{"compound": "ZnTe:Li (N_Li = 10^16 cm⁻³, T_growth = 720 °C, anion share = 1)", "method": "HSE (33% exact exchange) defect energies in mass action", "log10 of the free hole concentration p in cm⁻³": 17.23, "log10 of the compensating charge concentration in cm⁻³": 12.35}
{"compound": "orthorhombic K₂Cu₅Te₅", "space_group": "Cmcm", "system": "element: Cu, temperature: 600, vacancies: 0", "method": "PET-MAD corrected by r²SCAN+rVV10, by classical dynamics", "remark": "an upper limit", "log Cu tracer diffusivity (or upper bound) in the defect-free crystal at 600 K [log₁₀ of cm²/s]": -8.14}
{"compound": "beta-HfNBr", "space_group": "R-3m", "method": "r²SCAN+D4", "formation energy per atom [eV atom⁻¹]": -1.95}
{"compound": "rhombohedral LaPt₆B₂", "space_group": "R3̄m", "method": "r2SCAN meta-GGA", "formation energy per atom [eV atom⁻¹]": -0.73}
{"compound": "triclinic Cs₁₀Cd₂O₇", "space_group": "P1̄", "method": "GGA-PBE", "computed E_g [eV]": 1.23}
{"compound": "C₂H₄ on the Ca site of Ca-doped MgO(001) at an applied strain of −2%", "method": "PBE-D3", "distance to the site [Å]": 3.02, "shift of the vacuum level [eV]": -0.32}
{"compound": "AlAs doped to 10^19.12 atoms/cm³ with beryllium and to 10^19.1 atoms/cm³ with tellurium (grown at 900 °C, anion share 0.34)", "method": "HSE (33% exact exchange) defect energies in mass action", "remark": "in holes, at the solubility limit", "log10 of the doping limit in cm⁻³": 17.60}
{"compound": "tetragonal NbCuAl₄", "space_group": "P4/nmm", "method": "a learned potential, on a structure that the potential relaxed and DFT didn't", "V_MLIP (MLIP-relaxed geometry, not DFT-relaxed) [Å3/atom]": 14.87, "E_f (MLIP energy and geometry, not DFT-relaxed) [eV atom⁻¹]": -0.311, "MLP-predicted formation energy with respect to competing phases for a structure relaxed by the MLP only, without DFT [meV atom⁻¹]": 59}
{"compound": "Li2PtAs", "space_group": "F-43m", "system": "(331) surface", "method": "r²SCAN+rVV10", "γ_surf [J/m²]": 0.82}
{"compound": "tetragonal EuNi₂Ge₂", "space_group": "I4/mmm", "system": "(001)-oriented surface", "method": "RPBE", "H adsorption energy (RPBE) [eV]": -0.09, "N adsorption energy (RPBE) [eV]": -0.07, "ΔE_H* − ΔE_N* (RPBE) [eV]": -0.02}
{"compound": "monoclinic Rh₃Si₂Te₄", "space_group": "P2₁/c", "method": "r²SCAN+rVV10", "net magnetic moment μ [Bohr magnetons per atom]": 0.00}
{"compound": "tetragonal ScOs₄Al₈", "space_group": "I4/mmm", "method": "r2SCAN meta-GGA", "computed E_g [eV]": 0.00}